Simulation summary

At the DFT-HSE06 level, Nowotny–Juza LiMgAs shows a computed bandgap of 2.1 eV.
According to HSE06+D3, AlSbSe3 (Pmc21) has a computed bandgap of 1.9 eV.
At the r2SCAN+U level, double perovskite Sr₂CrSbO₆ (C2/m) shows a computed bandgap of 2.1 eV.
At the DFT-HSE06 level, Rb₄U₃O₈(AsO₄)₂ (P2₁/m) shows a computed bandgap of 4.0 eV.
At the DFT-HSE06 level, BaBiF5 (P21/c) shows a computed bandgap of 6.5 eV.
At the DFT-HSE06 level, Yb2S3 (Ia-3) shows a computed bandgap of 1.9 eV. In experiments on Yb2S3 (cubic), the band gap is 2.38 eV.
According to DFT-HSE06, Cu₂MgSiSe₄ (Pmn2₁) has a computed bandgap of 2.1 eV.
At the DFT-r2SCAN level, ScFeP (Pnma) shows a computed bandgap of 0.0 eV.
According to DFT-HSE06, NaLaRuH₆ (F-43m) has a computed bandgap of 3.7 eV.
At the DFT-HSE06 level, Gd3NbO7 (Cmcm) shows a computed bandgap of 4.1 eV.
According to DFT-r2SCAN, SrCa₂Sc₄O₉ (R32) has a computed bandgap of 4.5 eV.
According to DD-RSH-CAM with spin-orbit coupling, spinel zinc rhodium oxide has a computed bandgap of 3.7 eV. As measured, ZnRh2O4 (Fd-3m) has a band gap of 2.1 eV (normal spinel, approximate value, ligand-field gap).